First-principles data

LiAu<sub>2</sub> (No. 62) by DFT (r2SCAN) => density 13.52 g/cm³, cohesive energy per atom 3.17 eV per atom, N(E<sub>F</sub>) 0.24 per eV per atom